First-principles data

Compound & Space group & Case & Theory & Calculated band gap [eV] \\
\hline
ordered In0.25Sc0.75N & Pmm2 & +3% (001) biaxial strain, out-of-plane dimension fixed & HSE & 2.2 \\